Calculated properties

When Mn2Pd3Pt2 (C2/m) is calculated with DFT-r2SCAN, the V_zz(Pt) is -2.99 ×10²¹ V/m² and the quadrupole asymmetry parameter for platinum is 0.28.

We ran DFT-r2SCAN on Zr3RhPtAuZn3 (P-6) and found that its V_zz(Pt) is 35.7 ×10²¹ V/m², its quadrupole asymmetry parameter for platinum is 0.00, its V_zz(Au) is 20.0 ×10²¹ V/m², its quadrupole asymmetry parameter for gold is 0.00, its Au quadrupolar coupling magnitude is 264 MHz and its highest pure quadrupole resonance frequency of gold is 132 MHz.

When PtInGa (Pnma) is calculated with DFT-r2SCAN, the V_zz(Pt) is -4.64 ×10²¹ V/m² and the quadrupole asymmetry parameter for platinum is 0.95.

We ran DFT-r2SCAN on CaY2IrO6 (P21/c) and found that its V_zz(Ir) is -33.1 ×10²¹ V/m², its quadrupole asymmetry parameter for iridium is 0.30, its Ir quadrupolar coupling magnitude is 652 MHz and its highest pure quadrupole resonance frequency of iridium is 331 MHz.